Compound	Space group	System	Functional	Result
Zr2MoN3	Immm	-	SevenNet-l3i5 (machine-learned potential)	lowest q = 0 optical phonon frequency ν_opt (minus sign if imaginary) -126.7 1/cm
Al3As2Bi	P3m1	on the lattice of Al3As2Sb	DFT (PBE)	lowest q = 0 optical phonon frequency ν_opt (minus sign if imaginary) 39.52 1/cm
LiNbO2	P6_3/mmc	-	DFT (PBEsol)	lowest q = 0 optical phonon frequency ν_opt (minus sign if imaginary) 70.53 1/cm; ε∞ (isotropic average) 8.541; static refractive index n(0) averaged over directions 2.922
C	-	sheet, uniaxial ΔL/L0 = -2% along the in-plane direction orthogonal to a shortest lattice vector	PET-MAD-S 1.6 (machine-learned potential)	lowest q = 0 optical phonon frequency ν_opt (minus sign if imaginary) 801.7 1/cm